Simulation summary

When Nd<sub>3</sub>B<sub>2</sub>N<sub>4</sub> [No. 71] is calculated with DFT (r2SCAN), the mean Bader effective charge Q<sub>B</sub> of Nd is 1.88 e, the mean Bader effective charge Q<sub>B</sub> of B is 1.28 e and the mean Bader effective charge Q<sub>B</sub> of N is -2.05 e. We ran DFT (r2SCAN) on RbTlSbF<sub>5</sub> [No. 63] and found that its mean Bader effective charge Q<sub>B</sub> of Rb is 0.91 e, its mean Bader effective charge Q<sub>B</sub> of Tl is 0.89 e, its mean Bader effective charge Q<sub>B</sub> of Sb is 2.18 e and its mean Bader effective charge Q<sub>B</sub> of F is -0.80 e. When Ca2MgRh4As3 [P-4m2] is calculated with DFT (r2SCAN), the mean Bader effective charge Q<sub>B</sub> of Ca is 1.42 e, the mean Bader effective charge Q<sub>B</sub> of Mg is 1.56 e, the mean Bader effective charge Q<sub>B</sub> of Rh is -0.76 e and the mean Bader effective charge Q<sub>B</sub> of As is -0.45 e. We ran r2SCAN+U on LiMnO(AsO<sub>4</sub>) [No. 2] and found that its mean Bader effective charge Q<sub>B</sub> of Li is 0.92 e, its mean Bader effective charge Q<sub>B</sub> of Mn is 2.07 e, its mean Bader effective charge Q<sub>B</sub> of As is 2.84 e and its mean Bader effective charge Q<sub>B</sub> of O is -1.17 e. We ran r2SCAN+rVV10 on Sr<sub>6</sub>PN<sub>2</sub>I<sub>3</sub> [No. 12] and found that its mean Bader effective charge Q<sub>B</sub> of Sr is 1.42 e, its mean Bader effective charge Q<sub>B</sub> of P is -2.01 e, its mean Bader effective charge Q<sub>B</sub> of N is -2.02 e and its mean Bader effective charge Q<sub>B</sub> of I is -0.83 e. When MnPt5Bi [P4/mmm] is calculated with DFT (r2SCAN), the mean Bader effective charge Q<sub>B</sub> of Mn is 1.15 e, the mean Bader effective charge Q<sub>B</sub> of Pt is -0.39 e and the mean Bader effective charge Q<sub>B</sub> of Bi is 0.79 e. We ran DFT (r2SCAN) on BaCaCuSi3 [Fmmm] and found that its mean Bader effective charge Q<sub>B</sub> of Ba is 1.21 e, its mean Bader effective charge Q<sub>B</sub> of Ca is 1.42 e, its mean Bader effective charge Q<sub>B</sub> of Cu is -0.44 e and its mean Bader effective charge Q<sub>B</sub> of Si is -0.73 e. We ran DFT (r2SCAN) on Ti<sub>2</sub>Ni<sub>3</sub>Zn [No. 123] and found that its mean Bader effective charge Q<sub>B</sub> of Ti is 1.39 e, its mean Bader effective charge Q<sub>B</sub> of Ni is -0.95 e and its mean Bader effective charge Q<sub>B</sub> of Zn is 0.09 e. We ran r2SCAN+rVV10 on FeVTe<sub>3</sub> [No. 11] and found that its mean Bader effective charge Q<sub>B</sub> of Fe is 0.47 e, its mean Bader effective charge Q<sub>B</sub> of V is 1.12 e and its mean Bader effective charge Q<sub>B</sub> of Te is -0.53 e. We ran DFT (r2SCAN) on CaRh2SiP [I4mm] and found that its mean Bader effective charge Q<sub>B</sub> of Ca is 1.40 e, its mean Bader effective charge Q<sub>B</sub> of Rh is -0.65 e, its mean Bader effective charge Q<sub>B</sub> of Si is 0.63 e and its mean Bader effective charge Q<sub>B</sub> of P is -0.73 e. When Na<sub>2</sub>BiPuS<sub>4</sub> [No. 10] is calculated with DFT (r2SCAN), the mean Bader effective charge Q<sub>B</sub> of Na is 0.87 e, the mean Bader effective charge Q<sub>B</sub> of Bi is 1.38 e, the mean Bader effective charge Q<sub>B</sub> of Pu is 1.83 e and the mean Bader effective charge Q<sub>B</sub> of S is -1.23 e. We ran r2SCAN+rVV10 on AmBr<sub>2</sub>F [No. 8] and found that its mean Bader effective charge Q<sub>B</sub> of Am is 2.07 e, its mean Bader effective charge Q<sub>B</sub> of Br is -0.64 e and its mean Bader effective charge Q<sub>B</sub> of F is -0.80 e. When YCu<sub>2</sub>Sb<sub>2</sub>O<sub>4</sub>S<sub>2</sub> [No. 139] is calculated with r2SCAN+rVV10, the mean Bader effective charge Q<sub>B</sub> of Y is 2.27 e, the mean Bader effective charge Q<sub>B</sub> of Cu is 0.55 e, the mean Bader effective charge Q<sub>B</sub> of Sb is 1.91 e, the mean Bader effective charge Q<sub>B</sub> of O is -1.36 e and the mean Bader effective charge Q<sub>B</sub> of S is -0.87 e. When bixbyite-type Tm<sub>2</sub>S<sub>3</sub> is calculated with DFT (r2SCAN), the mean Bader effective charge Q<sub>B</sub> of Tm is 2.00 e and the mean Bader effective charge Q<sub>B</sub> of S is -1.34 e. We ran DFT (r2SCAN) on Mg2Pd4Cu3 [C2/m] and found that its mean Bader effective charge Q<sub>B</sub> of Mg is 1.60 e, its mean Bader effective charge Q<sub>B</sub> of Pd is -0.75 e and its mean Bader effective charge Q<sub>B</sub> of Cu is -0.06 e. When C7H15BF3N3O3S [P-1] is calculated with r2SCAN+rVV10, the mean Bader effective charge Q<sub>B</sub> of F is -0.68 e. When CoNi<sub>9</sub>Sb<sub>2</sub> [No. 123] is calculated with DFT (r2SCAN), the mean Bader effective charge Q<sub>B</sub> of Co is 0.25 e, the mean Bader effective charge Q<sub>B</sub> of Ni is -0.10 e and the mean Bader effective charge Q<sub>B</sub> of Sb is 0.31 e. We ran DFT (r2SCAN) on Nd2Rh3Ge5 [Ibam] and found that its mean Bader effective charge Q<sub>B</sub> of Nd is 1.59 e, its mean Bader effective charge Q<sub>B</sub> of Rh is -0.82 e and its mean Bader effective charge Q<sub>B</sub> of Ge is -0.14 e. We ran DFT (r2SCAN) on AgAl2O2(AsO4) [C2/c] and found that its mean Bader effective charge Q<sub>B</sub> of Ag is 0.72 e, its mean Bader effective charge Q<sub>B</sub> of Al is 2.59 e, its mean Bader effective charge Q<sub>B</sub> of As is 2.90 e and its mean Bader effective charge Q<sub>B</sub> of O is -1.47 e. We ran DFT (r2SCAN) on Mn2Ga2Sn [C2/m] and found that its mean Bader effective charge Q<sub>B</sub> of Mn is 0.29 e, its mean Bader effective charge Q<sub>B</sub> of Ga is -0.15 e and its mean Bader effective charge Q<sub>B</sub> of Sn is -0.28 e. When Y<sub>3</sub>Ag<sub>4</sub>Sn<sub>4</sub> [No. 71] is calculated with DFT (r2SCAN), the mean Bader effective charge Q<sub>B</sub> of Y is 1.66 e, the mean Bader effective charge Q<sub>B</sub> of Ag is -0.53 e and the mean Bader effective charge Q<sub>B</sub> of Sn is -0.72 e. When Ba<sub>2</sub>CaUO<sub>6</sub> [No. 12] is calculated with DFT (r2SCAN), the mean Bader effective charge Q<sub>B</sub> of Ba is 1.59 e, the mean Bader effective charge Q<sub>B</sub> of Ca is 1.58 e, the mean Bader effective charge Q<sub>B</sub> of U is 2.92 e and the mean Bader effective charge Q<sub>B</sub> of O is -1.28 e. We ran r2SCAN+U on Ba<sub>3</sub>Sr<sub>5</sub>MnTi<sub>7</sub>O<sub>24</sub> [No. 8] and found that its mean Bader effective charge Q<sub>B</sub> of Ba is 1.56 e, its mean Bader effective charge Q<sub>B</sub> of Sr is 1.63 e, its mean Bader effective charge Q<sub>B</sub> of Mn is 2.01 e, its mean Bader effective charge Q<sub>B</sub> of Ti is 2.37 e and its mean Bader effective charge Q<sub>B</sub> of O is -1.31 e. When CuNi<sub>3</sub>Se<sub>8</sub> [No. 12] is calculated with DFT (r2SCAN), the mean Bader effective charge Q<sub>B</sub> of Cu is 0.50 e, the mean Bader effective charge Q<sub>B</sub> of Ni is 0.49 e and the mean Bader effective charge Q<sub>B</sub> of Se is -0.25 e. When Li2NiO2 [Immm] is calculated with r2SCAN+U, the mean Bader effective charge Q<sub>B</sub> of Li is 0.89 e, the mean Bader effective charge Q<sub>B</sub> of Ni is 0.93 e and the mean Bader effective charge Q<sub>B</sub> of O is -1.35 e. We ran DFT (r2SCAN) on SrAg<sub>2</sub>In<sub>3</sub> [No. 12] and found that its mean Bader effective charge Q<sub>B</sub> of Sr is 1.42 e, its mean Bader effective charge Q<sub>B</sub> of Ag is -0.66 e and its mean Bader effective charge Q<sub>B</sub> of In is -0.03 e. When AuSnIrS<sub>3</sub> [No. 63] is calculated with DFT (r2SCAN), the mean Bader effective charge Q<sub>B</sub> of Au is -0.19 e, the mean Bader effective charge Q<sub>B</sub> of Sn is 1.26 e, the mean Bader effective charge Q<sub>B</sub> of Ir is 0.64 e and the mean Bader effective charge Q<sub>B</sub> of S is -0.57 e. When ScCo2B2C [I4/mmm] is calculated with DFT (r2SCAN), the mean Bader effective charge Q<sub>B</sub> of Sc is 1.78 e, the mean Bader effective charge Q<sub>B</sub> of Co is -0.04 e, the mean Bader effective charge Q<sub>B</sub> of B is 0.42 e and the mean Bader effective charge Q<sub>B</sub> of C is -2.53 e. When SrPd<sub>5</sub>Sb<sub>3</sub> [No. 63] is calculated with DFT (r2SCAN), the mean Bader effective charge Q<sub>B</sub> of Sr is 1.47 e, the mean Bader effective charge Q<sub>B</sub> of Pd is -0.40 e and the mean Bader effective charge Q<sub>B</sub> of Sb is 0.17 e. We ran DFT (r2SCAN) on Sc<sub>4</sub>Mg<sub>5</sub> [No. 139] and found that its mean Bader effective charge Q<sub>B</sub> of Sc is 0.66 e and its mean Bader effective charge Q<sub>B</sub> of Mg is -0.37 e. When Mn<sub>2</sub>Pd<sub>4</sub>GaSn [No. 166] is calculated with DFT (r2SCAN), the mean Bader effective charge Q<sub>B</sub> of Mn is 0.90 e, the mean Bader effective charge Q<sub>B</sub> of Pd is -0.69 e, the mean Bader effective charge Q<sub>B</sub> of Ga is 0.49 e and the mean Bader effective charge Q<sub>B</sub> of Sn is 0.46 e. When Rb<sub>3</sub>NaCe<sub>2</sub>S<sub>6</sub> [No. 12] is calculated with r2SCAN+rVV10, the mean Bader effective charge Q<sub>B</sub> of Rb is 0.80 e, the mean Bader effective charge Q<sub>B</sub> of Na is 0.87 e, the mean Bader effective charge Q<sub>B</sub> of Ce is 1.98 e and the mean Bader effective charge Q<sub>B</sub> of S is -1.20 e.